We ran CCSD(T)//PBE0-D3(BJ) on the gas-phase reaction [CaH2]2 → 2 CaH2 (remark: not checked against measurements) and found that its dissociation enthalpy at 298 K is 223.5 kJ mol⁻¹.